Simulation summary

[SevenNet-0 (machine-learned potential)] SiGe (Cm), +3.6% biaxial strain in the (001) plane: energy relative to the unstrained cell = 19.57 meV/atom, mean in-plane stress, positive in tension = 3.819 GPa
[PET-OMat-S (machine-learned potential)] rutile TiO2, (001) biaxial strain, ε = +1.5%: energy relative to the unstrained cell = 5.028 meV/atom, mean in-plane stress, positive in tension = 4.862 GPa
[PET-OMAD-S (machine-learned potential)] orthorhombic VTaN2 (#25), -3% uniaxial deformation along [100], cell otherwise fixed: energy relative to the unstrained cell = 21.63 meV/atom, uniaxial stress, positive in tension = -24.86 GPa
[PET-OMat-S (machine-learned potential)] rock-salt SnSe, +1.5% uniaxial deformation along [001], cell otherwise fixed: energy relative to the unstrained cell = 2.097 meV/atom, uniaxial stress, positive in tension = 1.572 GPa
[PET-MAD-S 1.6 (machine-learned potential)] tetragonal ZnCdMg2S4 (#121), (001) biaxial strain, ε = +1.2%: energy relative to the unstrained cell = 1.148 meV/atom, mean in-plane stress, positive in tension = 0.673 GPa
[PET-MAD-S 1.6 (machine-learned potential)] hexagonal InTi2C (#194), +2.25% uniaxial deformation along [11-20], cell otherwise fixed: energy relative to the unstrained cell = 5.997 meV/atom, uniaxial stress, positive in tension = 5.688 GPa
[PET-OMat-S (machine-learned potential)] orthorhombic Ti2SrCaO6 (#38), (001) biaxial strain, ε = -3%: energy relative to the unstrained cell = 23.55 meV/atom, mean in-plane stress, positive in tension = -10.68 GPa
[PET-OMAD-S (machine-learned potential)] antifluorite K2O (#225), under uniaxial strain of +1.6% in the [111] direction: energy relative to the unstrained cell = 0.319 meV/atom, uniaxial stress, positive in tension = 0.289 GPa
[DFT (PBEsol)] monoclinic Li5SbO5 (#12), under uniaxial strain of -1.5% in the [001] direction: energy relative to the unstrained cell = 1.561 meV/atom, uniaxial stress, positive in tension = -3.060 GPa
[DFT (PBEsol)] hexagonal LaH2F (#191), under uniaxial strain of -2% in the [11-20] direction: energy relative to the unstrained cell = 2.154 meV/atom, uniaxial stress, positive in tension = -2.014 GPa
[DFT-LDA] tetragonal AlBN2 (#115), (001) biaxial strain, ε = -1.2%: energy relative to the unstrained cell = 3.817 meV/atom, mean in-plane stress, positive in tension = -6.438 GPa
[SCAN] hexagonal Y2SSe2 (#187), +2% biaxial strain parallel to (0001), zero out-of-plane strain: energy relative to the unstrained cell = 12.10 meV/atom, mean in-plane stress, positive in tension = 3.134 GPa